Relaxed structures from a DFT study of these cases:
- O on N's site with added H near the interface of Si3N4 on the polar faces of GaN
- O on N's site near the interface of Si3N4 on the polar faces of GaN

They can include metastable forms and reference structures, such as a clean host or a free molecule. Learned potentials proposed many of the starting structures, and made any amorphous part.

A periodic cell (Ga75H22N145OSi50, charge +1, net moment 1 μB), relaxed in r2SCAN:
293
Lattice="11.4786 0 0 -0.4415 11.4701 0 -0.2932 -0.2245 23.9293" pbc="T T T"
H 7.233 10.316 0.02
N 10.158 1.234 0.44
N 0.031 6.628 0.54
N 9.183 4.404 0.683
N 1.684 0.436 0.838
N 6.991 1.97 0.8
N 3.838 2.714 0.835
N 0.76 3.567 0.831
N 6.131 4.983 0.761
N 2.166 8.858 0.823
N 10.535 9.636 0.771
N 4.301 11.093 0.781
N 3.057 5.775 0.878
N 8.305 7.354 0.923
N 5.266 8.081 0.897
N 7.415 10.41 1.009
Ga 8.739 2.5 1.239
Ga 0.399 1.682 1.348
Ga 1.778 7.03 1.348
Ga 10.137 7.839 1.333
Ga 9.232 10.978 1.301
Ga 6.525 0.279 1.438
Ga 3.371 0.904 1.444
Ga 5.688 3.174 1.398
Ga 10.949 4.875 1.41
Ga 7.847 5.558 1.449
Ga 4.756 6.258 1.393
Ga 0.835 10.186 1.366
Ga 2.578 4.078 1.451
Ga 7.009 8.62 1.539
Ga 3.913 9.343 1.476
N 0.353 1.741 3.33
N 8.794 2.506 3.264
N 10.965 4.833 3.334
N 1.687 7.09 3.339
N 10.105 7.848 3.302
N 0.809 10.127 3.345
N 9.219 10.939 3.288
N 6.529 0.199 3.397
N 3.473 0.945 3.401
N 5.65 3.265 3.365
N 2.566 3.995 3.397
N 7.872 5.55 3.375
N 4.814 6.32 3.389
N 3.909 9.362 3.414
N 7.007 8.617 3.46
Ga 7.012 2.001 3.947
Ga 3.012 5.799 3.947
Ga 1.677 0.452 3.975
Ga 10.09 1.24 3.981
Ga 3.898 2.733 4.018
Ga 0.797 3.507 3.987
Ga 9.21 4.266 3.973
Ga 6.104 5.027 4.01
Ga -0.056 6.6 4.004
Ga 8.359 7.329 3.999
Ga 5.238 8.087 3.96
Ga 2.106 8.862 3.993
Ga 10.527 9.649 3.961
Ga 7.459 10.441 3.988
Ga 4.343 11.163 4.045
N 10.088 1.225 5.947
N 7.003 1.991 5.923
N 0.802 3.509 5.945
N 9.208 4.277 5.927
N 3.009 5.785 5.912
N 8.339 7.341 5.945
O 5.279 8.113 5.937
N 2.109 8.884 5.938
N 10.519 9.647 5.926
N 7.448 10.421 5.945
N 1.685 0.458 5.952
N 3.903 2.736 5.972
N 6.106 5.052 5.958
N -0.069 6.581 5.954
N 4.347 11.139 5.994
Ga 6.558 0.217 6.6
Ga 3.44 0.965 6.619
Ga 0.374 1.732 6.62
Ga 8.761 2.494 6.583
Ga 5.671 3.24 6.591
Ga 2.565 4.003 6.594
Ga 10.975 4.786 6.588
Ga 7.886 5.549 6.566
Ga 4.745 6.237 6.619
Ga 1.706 7.082 6.587
Ga 10.111 7.877 6.598
Ga 7.088 8.652 6.584
Ga 3.83 9.405 6.633
Ga 0.789 10.162 6.615
Ga 9.22 10.921 6.607
H 3.538 7.603 7.378
N 8.759 2.496 8.533
N 5.668 3.236 8.538
N 10.992 4.788 8.537
N 7.883 5.563 8.497
N 1.704 7.085 8.541
N 10.103 7.905 8.544
N 6.986 8.625 8.499
N 6.549 0.197 8.556
N 3.444 0.968 8.57
N 0.388 1.726 8.59
N 2.577 4.019 8.55
N 4.804 6.28 8.557
N 3.9 9.372 8.563
N 0.815 10.146 8.584
N 9.211 10.907 8.563
Ga 9.21 4.296 9.131
Ga -0.07 6.595 9.145
Ga 8.335 7.349 9.125
Ga 10.086 1.227 9.197
Ga 6.997 1.981 9.192
Ga 3.897 2.753 9.221
Ga 0.831 3.511 9.244
Ga 6.148 5 9.173
Ga 3.002 5.793 9.214
Ga 5.239 8.083 9.162
Ga 2.12 8.86 9.239
Ga 7.443 10.403 9.193
Ga 4.324 11.167 9.192
Ga 1.704 0.442 9.285
Ga 10.543 9.68 9.289
N 8.342 7.378 11.032
N 10.062 1.241 11.133
N 9.199 4.34 11.05
N 6.144 4.981 11.113
N 3.006 5.8 11.147
N -0.061 6.633 11.059
N 5.246 8.047 11.08
N 4.278 11.094 11.116
N 6.994 1.96 11.154
N 3.896 2.755 11.169
N 0.829 3.525 11.236
N 2.147 8.832 11.182
N 7.428 10.393 11.153
N 1.714 0.424 11.258
N 10.553 9.741 11.314
Ga 6.478 0.158 11.723
Ga 8.775 2.564 11.701
Ga 10.961 4.864 11.66
Ga 7.874 5.622 11.723
Ga 4.798 6.247 11.714
Ga 10.091 7.897 11.737
Ga 7.001 8.588 11.713
Ga 5.666 3.211 11.786
Ga 1.673 7.049 11.823
Ga 3.932 9.284 11.765
Ga 3.481 0.963 11.872
Ga 0.35 1.708 11.853
Ga 2.604 4.047 11.932
Ga 9.127 11 11.877
Ga 0.928 10.104 12.019
H 3.722 1.106 13.443
H 0.211 1.512 13.389
N 8.948 2.947 13.549
N 6.106 -0.003 13.55
N 10.796 5.196 13.587
N 8.084 5.773 13.633
N 5.016 6.098 13.603
N 9.999 7.817 13.629
N 6.986 8.278 13.594
N 1.404 7.122 13.739
N 4.062 8.679 13.743
N 2.955 4.271 13.799
N 9.032 -0.016 13.928
N 5.583 3.127 13.867
H -0.013 4.531 14.009
N 1.567 9.809 13.956
H 6.556 3.379 14.086
Si 9.152 4.569 14.086
H 4.265 9.613 14.133
Si 8.404 7.417 14.154
Si 5.498 7.605 14.2
Si -0.216 6.833 14.268
Si 4.56 4.644 14.361
H 0.452 2.652 14.455
Si 2.385 8.33 14.485
H 9.331 10.959 14.481
Si 5.615 1.325 14.591
Si 6.966 11.163 14.62
Si 8.843 1.709 14.711
N 0.554 3.396 15.149
N 7.267 1.364 15.283
Si 2.178 3.899 15.269
Si 0.896 10.592 15.252
N 1.524 0.799 15.503
N 10.671 10.637 15.675
N 3.372 2.731 15.847
N 9.206 4.321 15.75
N 4.662 0.452 15.904
N 10.103 1.83 15.907
N 5.696 7.641 15.907
N 8.471 7.853 15.857
N 6.593 10.164 15.927
N -0.385 6.783 16.015
N 4.714 4.825 16.089
Si 10.617 3.453 16.175
N 2.807 8.035 16.169
Si -0.099 0.797 16.282
Si 3.023 1.169 16.278
H 9.043 5.108 16.365
N 1.957 5.249 16.396
Si 7.041 8.579 16.446
Si 9.808 7.577 16.9
Si 4.377 7.92 16.903
N 1.29 10.02 16.892
Si 5.275 10.855 16.921
Si 4.542 3.333 16.983
H 6.432 2.057 17.072
Si 3.451 5.386 17.204
Si 0.504 5.745 17.154
Si -0.362 10.189 17.297
N 4.25 9.57 17.53
N 11.078 4.202 17.615
Si 2.513 9.161 17.603
N 5.7 2.353 17.723
H 6.811 6.036 17.839
N 2.596 1.342 17.926
N 10.305 8.907 17.941
N -0.141 0.307 18.003
N 9.399 6.426 18.089
N 4.066 6.69 18.102
N 6.858 0.11 18.174
N 3.499 3.993 18.199
N 7.089 8.758 18.156
H 2.05 0.601 18.339
H 8.746 2.13 18.648
N 0.608 6.74 18.59
Si 7.928 5.982 18.795
Si 2.672 2.722 18.934
Si 7.376 10.351 18.883
N 9.645 2.196 19.119
Si 10.065 3.877 19.053
Si 5.919 1.264 19.153
N 8.357 4.416 19.337
N 2.11 8.843 19.337
Si 10.364 0.675 19.416
Si 10.568 6.503 19.373
N 8.982 10.662 19.505
Si 10.114 9.288 19.645
Si 6.504 8.115 19.721
Si 4.279 6.268 19.826
Si 1.609 7.261 19.941
N 4.981 -0.075 19.955
N 1.297 3.019 19.963
N 3.81 2.294 20.124
N 10.93 4.969 20.078
N 5.431 4.894 20.171
N 7.5 6.851 20.25
N 2.568 5.852 20.273
N 9.902 7.763 20.32
N 4.896 7.915 20.276
N 6.642 9.744 20.32
N 6.401 2.464 20.372
Si 7.116 4.028 20.434
N 2.144 0.311 20.509
Si 1.128 4.646 20.609
N -0.026 9.88 20.602
Si 1.719 10.056 20.584
Si 3.777 0.733 20.794
Si 4.897 3.359 20.754
Si 4.783 9.726 20.805
N 10.99 0.93 21.134
Si 1.132 1.59 21.051
H -0.386 10.694 21.116
Si 8.695 7.365 21.47
H 0.167 8.228 21.522
N 0.708 7.364 21.564
N 3.139 9.867 21.681
Si 7.263 10.085 21.917
N 8.365 0.278 22.145
N 7.364 4.296 22.175
N 0.778 4.825 22.322
N 8.207 8.737 22.329
N 4.517 3.633 22.415
N 9.547 6.021 22.365
N 5.533 10.137 22.411
H 7.559 0.824 22.473
N 4.079 0.933 22.474
Si 9.803 1.255 22.488
N 1.675 2.294 22.537
N 10.12 3.03 22.518
H 5.494 6.122 22.566
Si -0.162 6.232 22.64
Si 8.97 4.392 22.831
Si 5.787 4.721 22.933
Si 3.428 2.401 23.039
Si 0.38 3.347 23.036
Si 4.052 10.821 22.954
H 1.935 8.634 23.73
H 10.163 9.393 23.679
H 7.959 7.285 23.84
H 5.012 7.915 23.805

A periodic cell (Ga75H22N145OSi50, charge +2), relaxed in r2SCAN:
293
Lattice="11.4786 0 0 -0.4415 11.4701 0 -0.2932 -0.2245 23.9293" pbc="T T T"
H 7.225 10.299 0.021
N 10.155 1.233 0.437
N 0.028 6.627 0.54
N 9.18 4.401 0.678
N 1.681 0.434 0.843
N 6.989 1.968 0.799
N 3.836 2.713 0.832
N 0.758 3.563 0.828
N 6.127 4.983 0.758
N 2.162 8.856 0.827
N 10.531 9.637 0.766
N 4.299 11.091 0.78
N 3.052 5.775 0.898
N 8.294 7.355 0.92
N 5.259 8.08 0.899
N 7.41 10.404 1.009
Ga 8.738 2.497 1.226
Ga 0.394 1.68 1.34
Ga 1.771 7.03 1.346
Ga 10.127 7.84 1.314
Ga 9.226 10.977 1.29
Ga 6.522 0.276 1.428
Ga 3.37 0.903 1.435
Ga 5.685 3.173 1.387
Ga 2.573 4.071 1.445
Ga 10.945 4.87 1.396
Ga 7.844 5.556 1.439
Ga 4.756 6.257 1.387
Ga 0.83 10.184 1.359
Ga 6.999 8.618 1.543
Ga 3.909 9.344 1.473
N 0.349 1.739 3.327
N 8.791 2.501 3.258
N 10.959 4.824 3.324
N 10.09 7.851 3.291
N 0.805 10.124 3.347
N 9.212 10.936 3.283
N 6.526 0.197 3.392
N 3.469 0.945 3.397
N 5.647 3.261 3.359
N 2.563 3.992 3.398
N 7.87 5.548 3.369
N 4.812 6.317 3.394
N 1.679 7.089 3.353
N 3.903 9.362 3.419
N 6.99 8.613 3.471
Ga 7.01 1.998 3.933
Ga 3.014 5.793 3.93
Ga 10.52 9.649 3.948
Ga 1.674 0.452 3.963
Ga 10.085 1.236 3.97
Ga 3.898 2.73 4.008
Ga 0.794 3.503 3.974
Ga 9.205 4.259 3.959
Ga 6.106 5.02 3.997
Ga -0.081 6.595 3.965
Ga 8.347 7.327 3.988
Ga 5.221 8.083 3.965
Ga 2.104 8.867 3.985
Ga 7.453 10.44 3.98
Ga 4.342 11.168 4.033
N 1.685 0.451 5.949
N 10.087 1.221 5.942
N 7.003 1.986 5.916
N 0.805 3.508 5.939
N 9.205 4.271 5.919
N 6.112 5.04 5.949
N 3.015 5.805 5.923
N -0.113 6.57 5.929
N 8.321 7.342 5.941
N 10.52 9.646 5.92
N 7.44 10.413 5.942
N 3.902 2.74 5.967
O 5.213 8.095 5.984
N 2.122 8.861 5.954
N 4.345 11.149 5.987
Ga 1.649 7.056 6.441
Ga 6.56 0.218 6.592
Ga 3.436 0.969 6.611
Ga 0.373 1.727 6.608
Ga 8.759 2.488 6.572
Ga 5.674 3.232 6.582
Ga 2.567 4.003 6.583
Ga 10.966 4.769 6.566
Ga 7.887 5.545 6.555
Ga 4.76 6.213 6.605
Ga 10.089 7.886 6.577
Ga 7.07 8.651 6.583
Ga 3.828 9.43 6.62
Ga 0.789 10.157 6.606
Ga 9.215 10.919 6.598
H 2.756 7.468 8.161
N 6.549 0.197 8.549
N 8.766 2.504 8.524
N 5.671 3.239 8.531
N 2.582 3.988 8.545
N 11.021 4.809 8.521
N 7.891 5.569 8.488
N 4.783 6.29 8.531
N 1.845 7.115 8.487
N 10.126 7.915 8.529
N 6.986 8.625 8.499
N 3.878 9.339 8.541
N 3.447 0.953 8.565
N 0.382 1.735 8.581
N 0.798 10.17 8.582
N 9.207 10.908 8.557
Ga 9.215 4.3 9.123
Ga -0.113 6.593 9.144
Ga 8.336 7.353 9.119
Ga 10.083 1.229 9.195
Ga 7.002 1.985 9.188
Ga 3.915 2.724 9.221
Ga 0.836 3.504 9.248
Ga 6.151 5.008 9.161
Ga 5.241 8.08 9.163
Ga 7.442 10.408 9.195
Ga 4.333 11.151 9.182
Ga 1.698 0.47 9.286
Ga 3.063 5.684 9.268
Ga 2.107 9.002 9.325
Ga 10.533 9.7 9.3
N 9.217 4.348 11.038
N -0.024 6.644 11.03
N 8.359 7.383 11.022
N 10.067 1.242 11.127
N 7.003 1.966 11.146
N 6.153 4.986 11.1
N 5.252 8.047 11.077
N 7.434 10.396 11.15
N 4.286 11.09 11.106
N 3.907 2.752 11.167
N 0.84 3.526 11.233
N 3.022 5.791 11.165
N 2.158 8.846 11.216
N 1.718 0.424 11.253
N 10.56 9.749 11.316
Ga 6.484 0.165 11.722
Ga 8.785 2.57 11.697
Ga 10.978 4.866 11.659
Ga 7.887 5.626 11.717
Ga 4.821 6.25 11.728
Ga 10.104 7.906 11.736
Ga 7.012 8.59 11.711
Ga 5.677 3.214 11.787
Ga 1.696 7.049 11.835
Ga 3.958 9.293 11.791
Ga 3.487 0.958 11.872
Ga 0.352 1.708 11.856
Ga 9.127 11.008 11.889
Ga 2.614 4.03 11.952
Ga 0.926 10.118 12.056
H 3.696 1.089 13.438
H 0.22 1.506 13.388
N 6.113 0.005 13.548
N 8.96 2.951 13.541
N 10.811 5.202 13.575
N 8.097 5.777 13.622
N 5.029 6.1 13.607
N 10.012 7.817 13.621
N 6.995 8.278 13.587
N 1.415 7.126 13.736
N 4.073 8.686 13.748
N 2.965 4.276 13.804
N 9.043 -0.015 13.922
N 5.593 3.13 13.864
H -0.001 4.534 14.004
N 1.571 9.813 13.961
H 6.566 3.382 14.084
Si 9.164 4.572 14.079
Si 8.414 7.42 14.152
Si 5.511 7.608 14.206
H 4.276 9.616 14.15
Si -0.205 6.835 14.271
Si 4.571 4.645 14.368
H 0.463 2.653 14.457
Si 2.393 8.334 14.492
H 9.341 10.961 14.481
Si 5.631 1.331 14.6
Si 6.976 11.166 14.618
Si 8.856 1.714 14.708
N 0.561 3.405 15.143
N 7.283 1.368 15.28
Si 2.186 3.901 15.275
Si 0.901 10.598 15.259
N 1.53 0.804 15.502
N 9.217 4.327 15.742
N 10.677 10.641 15.675
N 3.382 2.734 15.845
N 4.673 0.456 15.9
N 10.114 1.835 15.9
N 5.706 7.644 15.909
N 8.481 7.857 15.851
N 6.601 10.166 15.922
N -0.376 6.785 16.012
N 4.724 4.828 16.092
Si 10.627 3.458 16.174
N 2.815 8.038 16.168
Si -0.093 0.8 16.286
Si 3.031 1.173 16.278
H 9.047 5.109 16.361
N 1.964 5.253 16.395
Si 7.052 8.583 16.447
Si 9.815 7.579 16.9
Si 4.386 7.922 16.907
N 1.296 10.021 16.893
Si 5.284 10.858 16.923
Si 4.55 3.335 16.988
H 6.445 2.065 17.079
Si 3.457 5.388 17.207
Si 0.511 5.746 17.156
Si -0.358 10.19 17.299
N 4.257 9.573 17.529
N 11.085 4.204 17.613
Si 2.519 9.165 17.607
N 5.707 2.355 17.725
H 6.816 6.038 17.835
N 2.603 1.344 17.924
N 10.31 8.908 17.94
N -0.136 0.309 18.003
N 9.404 6.426 18.085
N 4.072 6.693 18.103
N 6.863 0.111 18.173
N 3.503 3.994 18.198
N 7.095 8.759 18.155
H 2.06 0.601 18.338
N 0.612 6.742 18.589
H 8.743 2.133 18.658
Si 7.933 5.982 18.793
Si 2.676 2.722 18.934
Si 7.381 10.352 18.884
N 9.649 2.197 19.116
Si 10.068 3.878 19.052
Si 5.923 1.263 19.155
N 8.361 4.418 19.335
N 2.116 8.844 19.337
Si 10.367 0.677 19.415
Si 10.572 6.504 19.372
N 8.987 10.663 19.504
Si 10.117 9.288 19.646
Si 6.508 8.115 19.72
Si 4.283 6.27 19.828
Si 1.613 7.262 19.941
N 4.985 -0.077 19.956
N 1.302 3.019 19.962
N 3.816 2.292 20.122
N 10.935 4.97 20.077
N 5.434 4.894 20.172
N 7.504 6.851 20.248
N 2.571 5.853 20.273
N 9.904 7.762 20.319
N 4.9 7.916 20.275
N 6.646 9.744 20.32
N 6.406 2.464 20.374
Si 7.119 4.03 20.431
N 2.148 0.311 20.506
Si 1.134 4.647 20.607
N -0.022 9.88 20.602
Si 1.722 10.056 20.584
Si 3.781 0.732 20.793
Si 4.9 3.359 20.753
Si 4.787 9.724 20.804
Si 1.135 1.589 21.047
N 10.993 0.93 21.132
H -0.383 10.694 21.116
Si 8.697 7.365 21.468
H 0.171 8.23 21.522
N 0.711 7.364 21.564
N 3.141 9.866 21.681
Si 7.266 10.084 21.917
N 8.366 0.277 22.142
N 7.364 4.299 22.173
N 0.782 4.825 22.322
N 8.208 8.735 22.332
N 4.517 3.634 22.413
N 9.549 6.021 22.364
N 5.536 10.135 22.413
H 7.557 0.828 22.454
N 4.081 0.932 22.474
Si 9.804 1.255 22.479
N 1.675 2.292 22.536
N 10.12 3.029 22.516
H 5.492 6.126 22.567
Si -0.161 6.232 22.633
Si 8.97 4.392 22.824
Si 5.787 4.724 22.926
Si 4.053 10.819 22.95
Si 3.427 2.401 23.034
Si 0.38 3.346 23.03
H 1.931 8.63 23.733
H 10.161 9.397 23.673
H 7.941 7.294 23.837
H 5.008 7.917 23.807

A periodic cell (Ga75H22N145OSi50, charge +2), relaxed in r2SCAN:
293
Lattice="11.4786 0 0 -0.4415 11.4701 0 -0.2932 -0.2245 23.9293" pbc="T T T"
H 7.237 10.326 0.02
N 10.156 1.237 0.443
N 0.028 6.631 0.543
N 9.184 4.402 0.674
N 6.145 4.973 0.722
N 1.68 0.441 0.84
N 6.991 1.974 0.791
N 3.836 2.721 0.825
N 0.764 3.571 0.832
N 2.159 8.869 0.823
N 10.531 9.64 0.775
N 4.299 11.099 0.779
Ga 4.754 6.284 0.938
N 8.299 7.365 0.914
N 5.27 8.122 0.853
N 3.041 5.793 0.977
N 7.413 10.415 1.011
Ga 8.741 2.499 1.235
Ga 10.132 7.846 1.333
Ga 9.231 10.985 1.303
Ga 6.522 0.284 1.433
Ga 3.365 0.908 1.441
Ga 0.392 1.685 1.35
Ga 5.681 3.165 1.382
Ga 10.948 4.876 1.407
Ga 7.861 5.567 1.427
Ga 1.743 7.067 1.369
Ga 0.825 10.198 1.376
Ga 2.573 4.054 1.46
Ga 7.023 8.632 1.548
Ga 3.892 9.367 1.48
N 0.345 1.743 3.33
N 8.789 2.508 3.261
N 5.643 3.251 3.347
N 10.963 4.838 3.332
N 1.649 7.113 3.344
N 10.085 7.857 3.302
N 9.216 10.945 3.289
N 6.524 0.2 3.392
N 3.461 0.965 3.397
N 2.548 3.994 3.398
N 7.885 5.556 3.352
N 3.883 9.394 3.411
N 0.803 10.131 3.354
N 7.004 8.631 3.465
N 4.792 6.35 3.641
Ga 7.015 1.991 3.95
Ga 2.901 5.792 3.946
Ga 1.669 0.459 3.984
Ga 10.085 1.242 3.988
Ga 3.889 2.742 4.031
Ga 0.778 3.501 3.999
Ga 9.22 4.261 3.975
Ga 6.183 4.954 3.989
Ga -0.092 6.608 4.018
Ga 8.35 7.335 4.012
Ga 5.238 8.208 3.983
Ga 2.091 8.875 4.024
Ga 10.519 9.655 3.972
Ga 7.464 10.46 3.999
Ga 4.332 11.199 4.05
H 4.801 6.283 4.66
N 10.083 1.227 5.949
N 6.999 1.993 5.92
N 0.798 3.514 5.949
N 9.203 4.281 5.924
N 6.107 5.045 5.949
N 3.009 5.816 5.939
N 8.321 7.345 5.949
N 10.518 9.648 5.93
N 7.439 10.419 5.949
N 1.681 0.458 5.956
N 3.895 2.751 5.975
N -0.08 6.585 5.959
O 5.221 8.121 5.985
N 2.128 8.87 5.965
N 4.342 11.16 5.99
Ga 6.555 0.222 6.612
Ga 3.43 0.977 6.631
Ga 0.369 1.732 6.632
Ga 8.757 2.496 6.591
Ga 5.668 3.233 6.604
Ga 2.555 4.015 6.613
Ga 10.968 4.788 6.6
Ga 7.884 5.55 6.58
Ga 1.69 7.087 6.612
Ga 10.1 7.882 6.612
Ga 7.074 8.656 6.608
Ga 3.825 9.437 6.647
Ga 0.789 10.16 6.63
Ga 9.217 10.922 6.618
Ga 4.744 6.203 6.698
N 8.751 2.498 8.535
N 5.66 3.24 8.543
N 10.986 4.79 8.541
N 7.872 5.565 8.504
N 1.709 7.089 8.54
N 10.098 7.905 8.549
N 6.981 8.626 8.512
N 3.89 9.353 8.546
N 6.54 0.196 8.559
N 3.44 0.966 8.574
N 0.382 1.727 8.594
N 2.571 4.02 8.56
N 4.783 6.294 8.574
N 0.811 10.145 8.59
N 9.206 10.907 8.567
Ga 9.202 4.297 9.142
Ga 8.331 7.349 9.139
Ga 10.079 1.228 9.206
Ga 6.989 1.981 9.202
Ga 3.89 2.749 9.233
Ga 6.137 5.004 9.19
Ga 2.986 5.795 9.231
Ga -0.067 6.599 9.152
Ga 5.229 8.093 9.171
Ga 2.12 8.857 9.244
Ga 7.439 10.407 9.205
Ga 4.314 11.15 9.195
Ga 1.698 0.442 9.295
Ga 0.824 3.511 9.256
Ga 10.538 9.682 9.301
N 8.338 7.376 11.041
N 10.056 1.24 11.137
N 9.193 4.339 11.056
N 6.137 4.981 11.121
N -0.064 6.632 11.062
N 5.241 8.046 11.085
N 4.272 11.089 11.116
N 6.988 1.959 11.158
N 3.892 2.752 11.176
N 0.823 3.524 11.242
N 3 5.798 11.156
N 2.145 8.83 11.184
N 7.424 10.392 11.158
N 1.709 0.422 11.262
N 10.549 9.74 11.319
Ga 6.471 0.155 11.726
Ga 8.77 2.562 11.709
Ga 10.956 4.864 11.667
Ga 7.869 5.62 11.734
Ga 4.792 6.248 11.723
Ga 10.089 7.896 11.744
Ga 6.996 8.587 11.72
Ga 5.661 3.209 11.795
Ga 1.669 7.048 11.831
Ga 3.928 9.283 11.776
Ga 3.478 0.959 11.877
Ga 0.345 1.706 11.86
Ga 2.599 4.044 11.94
Ga 9.122 11 11.887
Ga 0.925 10.101 12.025
H 3.719 1.099 13.447
H 0.205 1.505 13.394
N 6.104 -0.01 13.553
N 8.943 2.943 13.555
N 10.793 5.192 13.591
N 8.082 5.769 13.64
N 5.014 6.094 13.608
N 9.999 7.813 13.635
N 6.985 8.275 13.599
N 1.403 7.116 13.744
N 4.061 8.675 13.749
N 2.956 4.265 13.804
N 9.031 -0.022 13.93
N 5.583 3.121 13.87
H -0.015 4.526 14.012
N 1.567 9.804 13.957
H 6.556 3.372 14.089
Si 9.149 4.565 14.092
H 4.264 9.609 14.14
Si 8.403 7.413 14.158
Si 5.498 7.601 14.205
Si -0.217 6.827 14.272
Si 4.561 4.638 14.365
H 0.451 2.648 14.455
Si 2.384 8.325 14.489
H 9.329 10.952 14.484
Si 5.614 1.318 14.594
Si 6.965 11.155 14.621
Si 8.841 1.703 14.716
N 0.554 3.391 15.151
N 7.266 1.355 15.288
Si 2.178 3.891 15.272
Si 0.895 10.587 15.251
N 1.522 0.794 15.503
N 10.67 10.631 15.677
N 9.206 4.316 15.756
N 4.66 0.443 15.906
N 10.1 1.824 15.912
N 3.372 2.724 15.851
N 5.697 7.632 15.912
N 8.473 7.847 15.862
N 6.592 10.155 15.928
N -0.381 6.778 16.019
N 4.718 4.816 16.093
Si 10.618 3.448 16.176
N 2.807 8.028 16.174
Si -0.1 0.791 16.282
Si 3.022 1.161 16.278
H 9.046 5.104 16.37
N 1.96 5.24 16.401
Si 7.042 8.571 16.447
Si 9.811 7.573 16.901
Si 4.378 7.913 16.906
N 1.292 10.017 16.893
Si 5.274 10.845 16.918
Si 4.544 3.323 16.985
H 6.431 2.046 17.068
Si 3.454 5.377 17.204
Si 0.508 5.739 17.155
Si -0.361 10.182 17.297
N 4.252 9.561 17.536
N 11.082 4.195 17.617
Si 2.514 9.157 17.602
N 5.701 2.34 17.723
H 6.81 6.034 17.839
N 2.593 1.334 17.927
N 10.31 8.9 17.945
N -0.142 0.3 18.005
N 9.403 6.422 18.091
N 4.068 6.681 18.105
N 6.862 0.097 18.173
N 3.505 3.986 18.206
N 7.091 8.747 18.16
H 2.038 0.595 18.333
H 8.768 2.12 18.612
N 0.612 6.729 18.596
Si 7.931 5.977 18.789
Si 2.667 2.715 18.93
Si 7.378 10.339 18.884
Si 10.071 3.868 19.049
Si 5.926 1.245 19.144
N 9.644 2.188 19.126
N 8.36 4.407 19.32
N 2.113 8.837 19.34
Si 10.363 0.666 19.414
Si 10.57 6.497 19.373
N 8.982 10.652 19.513
Si 10.117 9.28 19.646
Si 6.506 8.104 19.721
Si 4.278 6.263 19.822
Si 1.613 7.255 19.941
N 4.983 -0.087 19.959
N 1.294 3.013 19.963
N 3.798 2.285 20.128
N 10.928 4.962 20.085
N 5.439 4.886 20.183
N 2.572 5.846 20.282
N 7.503 6.84 20.252
N 9.906 7.755 20.325
N 4.899 7.903 20.283
N 6.642 9.734 20.324
N 6.399 2.449 20.364
Si 7.123 4.007 20.406
N 2.144 0.301 20.513
Si 1.129 4.641 20.607
N -0.026 9.871 20.609
Si 1.717 10.047 20.585
Si 4.896 3.345 20.736
Si 3.777 0.724 20.788
Si 4.783 9.713 20.803
Si 1.131 1.583 21.047
N 10.99 0.923 21.136
H -0.386 10.685 21.123
Si 8.697 7.357 21.466
H 0.173 8.227 21.525
N 0.714 7.362 21.572
N 3.138 9.855 21.686
Si 7.266 10.071 21.917
N 8.367 0.264 22.153
N 7.387 4.275 22.151
N 0.789 4.825 22.328
N 8.201 8.719 22.34
N 4.525 3.617 22.406
N 9.552 6.015 22.368
N 5.532 10.115 22.421
H 7.561 0.811 22.48
N 4.082 0.925 22.471
Si 9.807 1.246 22.481
N 1.677 2.289 22.536
N 10.131 3.023 22.52
H 5.474 6.093 22.577
Si -0.158 6.232 22.634
Si 8.989 4.385 22.819
Si 5.827 4.673 22.877
Si 4.049 10.814 22.947
Si 3.425 2.389 23.025
Si 0.385 3.344 23.032
H 1.919 8.647 23.728
H 10.166 9.399 23.682
H 7.958 7.325 23.832
H 5.071 8.118 23.781
